{"formula": "tetragonal Sr2MoO4", "sg": "I4/mmm, #139", "xc": "r2SCAN+U", "net magnetic moment μ [μB per atom]": 0.00}
{"formula": "monoclinic LaMg2GaO5", "sg": "C2/m, #12", "xc": "r²SCAN", "net magnetic moment μ [μB per atom]": 0.00}
{"formula": "tetragonal Hg3BeS4", "sg": "P4_2/mcm, #132", "xc": "r2SCAN+rVV10", "net magnetic moment μ [μB per atom]": 0.00}
{"formula": "triclinic OsTe2Cl12", "sg": "P-1, #2", "xc": "r2SCAN+rVV10", "remark": "the magnetic order is undecided", "net magnetic moment μ [μB per atom]": 0.00}
{"formula": "Zr3Pt4Sb4", "sg": "Cm", "xc": "r²SCAN", "net magnetic moment μ [μB per atom]": 0.00}
{"formula": "rhombohedral MgHfZn2", "sg": "R3m, #160", "xc": "r²SCAN", "remark": "the magnetic order is undecided", "net magnetic moment μ [μB per atom]": 0.20}
{"formula": "monoclinic MgMn2Rh2P4", "sg": "P2_1/m, #11", "xc": "r²SCAN", "net magnetic moment μ [μB per atom]": 0.00}
{"formula": "triclinic Ga5Ge2Bi", "sg": "P1, #1", "xc": "r²SCAN", "net magnetic moment μ [μB per atom]": 0.00}
{"formula": "cubic Ti2Co3CuGa2", "sg": "Pn-3m, #224", "xc": "GGA-PBEsol", "net magnetic moment μ [μB per atom]": 0.16}
{"formula": "orthorhombic ScSi3N5", "sg": "Pbca, #61", "xc": "r²SCAN", "net magnetic moment μ [μB per atom]": 0.00}
{"formula": "tetragonal SrSnO", "sg": "P4/mmm, #123", "xc": "r²SCAN", "net magnetic moment μ [μB per atom]": 0.00}
{"formula": "Cu3Zn2O5", "sg": "P1", "xc": "r²SCAN", "net magnetic moment μ [μB per atom]": 0.00}
{"formula": "monoclinic TeO", "sg": "P2_1, #4", "xc": "r2SCAN+rVV10", "net magnetic moment μ [μB per atom]": 0.00}
{"formula": "orthorhombic SrMg4O5", "sg": "Cmcm, #63", "xc": "r²SCAN", "net magnetic moment μ [μB per atom]": 0.00}
{"formula": "triclinic Pt2CrTiO6", "sg": "P-1, #2", "xc": "r2SCAN+U", "net magnetic moment μ [μB per atom]": 0.00}
{"formula": "tetragonal Tc2Al", "sg": "I4/mmm, #139", "xc": "r²SCAN", "net magnetic moment μ [μB per atom]": 0.00}
{"formula": "triclinic BaAu2NbS4", "sg": "P1, #1", "xc": "r²SCAN", "remark": "the magnetic order is undecided", "net magnetic moment μ [μB per atom]": 0.01}
{"formula": "monoclinic ZnPdV2O6", "sg": "Cm, #8", "xc": "r2SCAN+U", "remark": "the magnetic order is undecided", "net magnetic moment μ [μB per atom]": 0.03}
{"formula": "trigonal In4As2Se3", "sg": "P3m1, #156", "xc": "r2SCAN+rVV10", "net magnetic moment μ [μB per atom]": 0.00}
{"formula": "monoclinic La3Si3Sb", "sg": "P2/m, #10", "xc": "r²SCAN", "net magnetic moment μ [μB per atom]": 0.00}
{"formula": "monoclinic ScGe3N5", "sg": "P2_1, #4", "xc": "r²SCAN", "net magnetic moment μ [μB per atom]": 0.00}
{"formula": "tetragonal Ti2Mn4SnGe", "sg": "P4/mmm, #123", "xc": "GGA-PBEsol", "net magnetic moment μ [μB per atom]": 0.49}
{"formula": "rhombohedral Cu2Zn2O3", "sg": "R-3m, #166", "xc": "r²SCAN", "net magnetic moment μ [μB per atom]": 0.00}
{"formula": "monoclinic MnFeGe2", "sg": "Cm, #8", "xc": "r²SCAN", "net magnetic moment μ [μB per atom]": 0.00}
{"formula": "AlTi2N3", "sg": "P63mc", "xc": "r²SCAN", "net magnetic moment μ [μB per atom]": 0.00}
{"formula": "tetragonal ThMn2Si2", "sg": "I4/mmm, #139", "xc": "r²SCAN", "net magnetic moment μ [μB per atom]": 0.00}
{"formula": "rhombohedral CaCuMgVSe4", "sg": "R3m, #160", "xc": "r²SCAN", "remark": "the magnetic order is undecided", "net magnetic moment μ [μB per atom]": 0.27}
{"formula": "cubic V3Te", "sg": "Pm-3n, #223", "xc": "r²SCAN", "net magnetic moment μ [μB per atom]": 0.00}
{"formula": "tetragonal K5Ag4TbAu4F32", "sg": "P4, #75", "xc": "r²SCAN", "remark": "4f moments left out", "net magnetic moment μ [μB per atom]": 0.00}
{"formula": "monoclinic Al2MoO6", "sg": "P2_1/c, #14", "xc": "r2SCAN+rVV10", "net magnetic moment μ [μB per atom]": 0.00}
{"formula": "Ga2RuO6", "sg": "Pna21", "xc": "HSE06", "net magnetic moment μ [μB per atom]": 0.00}
{"formula": "monoclinic BiRh3S6", "sg": "Pc, #7", "xc": "r2SCAN+rVV10", "net magnetic moment μ [μB per atom]": 0.00}